| crystal | symmetry | system | method | result |
|---|---|---|---|---|
| Zn3Se2Te | P3m1 | - | Stillinger-Weber (force field) | bulk modulus B_0 77 GPa |
| ordered Mg0.5Cd0.5O | R3m | - | DFT-r2SCAN | m_e* 0.24 m_e |
| AuBa4Ga | P4/mmm | - | DFT-r2SCAN | unscreened plasma energy averaged over polarisation directions 3.014 eV; intraband plasma frequency ω_p (E ∥ ab) 3.302 eV; ω_p ∥ c 2.332 eV; directionally averaged resistivity–mean free path product 20.63 10⁻¹⁶ Ω m²; basal-plane ρλ 17.35 10⁻¹⁶ Ω m²; ρλ figure of merit for c-axis transport 33.16 10⁻¹⁶ Ω m² |
| CsF6GaSn | P1 | - | DFT-r2SCAN | atomic volume 18 Å³ per atom |
| MgPbSSe | P4/mmm | - | DFT-HSE06 | Voigt–Reuss–Hill shear modulus 35.78 GPa; aggregate Young's modulus Y (VRH) 89.25 GPa; elastic stiffness c11 100.9 GPa; elastic stiffness c12 50.30 GPa; elastic stiffness c13 20.98 GPa; elastic stiffness c33 143.6 GPa |
| C3Mo2Si3W4 | P3m1 | - | PET-MAD-S 1.6 (machine-learned potential) | elastic stiffness c44 190.3 GPa; ν_VRH 0.278; polycrystalline longitudinal elastic wave velocity v_l 6.093 km s⁻¹; polycrystalline transverse sound velocity 3.381 km s⁻¹; Debye temperature (elastic) 483.2 K |
| HfNiTi | Fmmm | in the TiTaNi lattice | HSE12+SOC | theoretical band gap 0.0 eV |
| HfTeH2 | R3m | - | DFT-PBEsol | elastic stiffness c33 222.0 GPa; elastic stiffness c44 46.26 GPa; ν_VRH 0.227; polycrystalline longitudinal elastic wave velocity v_l 4.438 km s⁻¹; polycrystalline transverse sound velocity 2.636 km s⁻¹; Debye temperature (elastic) 366.7 K |
| AlCuIrTi | F-43m | - | MACE-MPA-0 (machine-learned potential) | atomic volume 14 Å³ per atom |
| Cs3O2S2Ta | Imm2 | pressure: 2 GPa | DFT-r2SCAN | d_max from O to its first coordination shell 1.804 Å; ΔV/V_0 -13.60 % |
| CaH6Zr | Fm-3m | - | RPA@r²SCAN | ΔH_f 0.0 eV per atom |
| S2Sn | Fd-3m | - | r²SCAN+D3(BJ) | lowest optical phonon frequency at Γ (imaginary shown as negative) 63.14 cm-1 |